## hexagonal gallium(II) sulfide, +1.2% shear strain between [1-100] and [0001]
LDA results
strain energy per atom: 0.118 meV/atom
shear stress: 0.152 GPa

## TaW5 (space group Cmmm), -3.6% uniaxial strain along [001]
EAM (force field) results
strain energy per atom: 24.48 meV/atom
uniaxial stress (+ tensile, − compressive): -13.23 GPa

## cadmoselite (cadmium selenide), +1.6% biaxial strain in the (11-20) plane, other dimensions held
r2SCAN results
strain energy per atom: 4.433 meV/atom
mean in-plane stress σ∥ (positive = tensile): 1.733 GPa

## ZnTeO4 (space group P2/c), +2.4% biaxial strain in the (010) plane
MACE-MPA-0 (machine-learned potential) results
strain energy per atom: 9.307 meV/atom
mean in-plane stress σ∥ (positive = tensile): 5.181 GPa